Simulation summary

At the SevenNet-l3i5 (machine-learned potential) level, tetragonal Fe7Pd9 in #139 (under biaxial strain of +1% in the (110) plane, other dimensions fixed) (remark: not the ground state; doubtful: it relaxed to a cell whose proportions differ from the given one's by over 8%) shows an energy relative to the unstrained cell of 3.635 meV/atom and a mean in-plane stress, positive in tension of 4.094 GPa.
According to r2SCAN meta-GGA, palmierite-type Sr3V2O8 (+0.75% axial strain in the [1-100] direction) has an energy relative to the unstrained cell of 0.182 meV/atom and a uniaxial stress, positive in tension of 0.701 GPa.
At the rev-vdW-DF2 level, monoclinic Mg2CdSn3O6 in #8 (+4.5% shear, axes [100] and [010]) shows an energy relative to the unstrained cell of 0.756 meV/atom and a shear stress of 0.307 GPa.
According to rev-vdW-DF2, orthorhombic MgTeMoO6 in #18 (+2% (001) biaxial strain) has an energy relative to the unstrained cell of 6.143 meV/atom and a mean in-plane stress, positive in tension of 3.882 GPa.
According to rev-vdW-DF2, rhombohedral LaF2I in #166 (-1.5% (0001) biaxial strain) has an energy relative to the unstrained cell of 5.235 meV/atom and a mean in-plane stress, positive in tension of -2.581 GPa.
At the PET-MAD-S 1.6 (machine-learned potential) level, Rb2CuPo2 in Ibam (+1.5% biaxial strain in the (001) plane, other dimensions held) shows an energy relative to the unstrained cell of 1.940 meV/atom and a mean in-plane stress, positive in tension of 0.506 GPa.
At the r2SCAN meta-GGA level, trigonal Na2BePbP2 in #156 (-1% (0001) biaxial strain) shows an energy relative to the unstrained cell of 2.010 meV/atom and a mean in-plane stress, positive in tension of -1.415 GPa.
At the GFN1-xTB (tight binding) level, GaAl5P5As in P3m1 (-3.6% biaxial strain in the (0001) plane, other dimensions held) shows an energy relative to the unstrained cell of 33.33 meV/atom and a mean in-plane stress, positive in tension of -7.477 GPa.
According to SevenNet-0 (machine-learned potential), trigonal Pb5SnSe6 in #164 (under biaxial strain of +3% in the (11-20) plane, other dimensions fixed) has an energy relative to the unstrained cell of 14.63 meV/atom and a mean in-plane stress, positive in tension of 2.481 GPa.
At the PET-OMat-S (machine-learned potential) level, BaMoS4 in I41/a (+2.4% biaxial strain in the (001) plane) shows an energy relative to the unstrained cell of 3.898 meV/atom and a mean in-plane stress, positive in tension of 0.864 GPa.
At the PET-MAD-S 1.6 (machine-learned potential) level, monoclinic ordered Ga0.8Al0.2Sb in #8 (+1.6% (11-20) biaxial strain) shows an energy relative to the unstrained cell of 4.565 meV/atom and a mean in-plane stress, positive in tension of 1.562 GPa.
At the PET-OMAD-S (machine-learned potential) level, orthorhombic Sc2Se3 in #70 (-2% (001) biaxial strain) shows an energy relative to the unstrained cell of 6.102 meV/atom and a mean in-plane stress, positive in tension of -2.198 GPa.
At the MACE-MPA-0 (machine-learned potential) level, tetragonal Sr3AsClBr2 in #123 (under biaxial strain of +1% in the (001) plane, other dimensions fixed) shows an energy relative to the unstrained cell of 1.789 meV/atom and a mean in-plane stress, positive in tension of 0.799 GPa.
According to PET-MAD-S 1.6 (machine-learned potential), cubic ordered CdTe0.75Se0.25 in #215 (+1.6% (001) biaxial strain) has an energy relative to the unstrained cell of 1.880 meV/atom and a mean in-plane stress, positive in tension of 0.564 GPa.
According to BKS (force field), moganite (SiO2) (-1.6% (010) biaxial strain) (remark: doubtful) has an energy relative to the unstrained cell of 3.799 meV/atom and a mean in-plane stress, positive in tension of -3.110 GPa.
At the PET-OMAD-S (machine-learned potential) level, tetragonal MgAg2SnSe4 in #121 (+1.5% (110) biaxial strain) shows an energy relative to the unstrained cell of 2.771 meV/atom and a mean in-plane stress, positive in tension of 1.087 GPa.